First-principles data

Task: estimate the GGA-PBEsol result for the band of the O-H stretch of OH bonded to Hf (the 3rd highest in wavenumber of 3 such; one mode per cell) at the reacting site before the step Hf-O-H* + SiH(NMe2)3 → Hf-O-SiH(NMe2)2* + HNMe2 (earlier: HfCl4 binds at O-H and loses Cl as HCl, then H2O replaces the grafted group's Cl with OH, releasing HCl (three times)) on α-cristobalite SiO$_2$(101) with a single-silanol density of 4.9 nm⁻² (supercell cross-section 1.6 nm²) (remark: such values missed their lab check in r2SCAN+rVV10).
Answer: wave number (harmonic) 3709 cm⁻¹

Q: What does r2SCAN meta-GGA give for an O atom (bonded to 2 Ga and 1 Zn; 2.91 Å from the defect) at an O vacancy holding one H (charge -1; as H on metal; the missing O was bonded to 2 Ga and 1 Zn; nearest metals Ga at 1.5 Å, Ga at 1.7 Å, Zn at 2.1 Å, Zn at 3.2 Å and Zn at 3.4 Å) in amorphous InGaZnO_x (In/Ga/Zn molar ratio 1/1/2) (remark: such values missed their lab check; a learned potential made the glass; metals trap two of the electrons, and in HSE06 such forms are almost never as stable as charge +1)?
A: The C_Q (e²qQ/h) of ¹⁷O is 5.16 MHz and the asymmetry parameter of the nuclear quadrupole interaction is 0.51.

Q: What does DD-PBE0 on HSE06 geometries give for platinum on the aluminum site in AlN (charge +2, spin 1/2, about Cs symmetry, nucleus: Al with 4 N at 1.87 to 1.96 Å, 3.25 Å from the atom with the most spin, mean of 2 alike) (remark: the isotropic part lacks core polarization)?
A: The ²⁷Al isotropic hyperfine coupling constant is 5.06 MHz and the ²⁷Al dipolar hyperfine coupling b (A$_∥$ = a$_{iso}$ + 2b) is 0.76 MHz.

Q: What does r2SCAN+rVV10 on rescaled r2SCAN geometries give for phosphorus at an interstitial site in IrSi (Pnma) (P on the Si site with the host atom pushed off it, p(PH$_3$) = p(H$_2$) = 1 bar, assuming no compound formation) (remark: not checked against measurements; the lowest interstitial has a host atom off its site, which may take a high barrier to reach; in the undisturbed crystal it would dissolve less, bind to vacancies more strongly and perhaps move faster)?
A: The log₁₀ c$_{eq}$ (dissolved P atoms per host atom, T = 100 °C) is -23.3, the log₁₀ c$_{eq}$ (dissolved P atoms per host atom, T = 400 °C) is -12.5 and the log₁₀ c$_{eq}$ (dissolved P atoms per host atom, T = 800 °C) is -7.3.

Q: What does r2SCAN meta-GGA give for substitutional calcium in Zr (P6$_3$/mmc)?
A: The local magnetic moment on Ca is 0 μB, the Ω$_{rel}$ is 6.7 Å3 and the shortest Ca-Zr interatomic distance is 3.25 angstrom.

Q: What does HSE06 hybrid DFT give for iridium on the titanium site in rutile (TiO$_2$) (μ$_{tot}$(q = +2) = 3 μB, μ$_{tot}$(q = +1) = 2 μB) (remark: depends on the cell's size; the host also self-traps holes; such energies were too low in their lab check)?
A: The vertical optical emission energy, defect to valence band, charge +1 before capture is 0.20 eV and the vertical photoionization energy for hole emission from charge state +2 is 1.88 eV.

Task: estimate the r2SCAN+rVV10//rev-vdW-DF2 result for IrO(CH$_2$CHCH$_2$)(a) → IrO(a) + CH$_2$CHCH$_2$(a) on the iridium (100) surface (remark: the same calculation in rev-vdW-DF2 missed its lab check; DFT didn't follow the whole path).
Answer: reaction barrier measured from the adsorbed reactant 0.87 eV

Q: What does r2SCAN meta-GGA give for a Ga atom (bonded to 4 O; 3.77 Å from the defect) at interstitial H (charge +1; as a hydroxyl; nearest metals Ga at 2.5 Å, Ga at 2.6 Å, Ga at 2.6 Å, Ga at 3.1 Å and Ga at 3.2 Å) in amorphous InGaZnO_x (In/Ga/Zn molar ratio 1/4/1) (remark: such values missed their lab check; a learned potential made the glass)?
A: The gallium-71 quadrupolar coupling C_Q is 16.3 MHz and the asymmetry parameter of the nuclear quadrupole interaction is 0.23.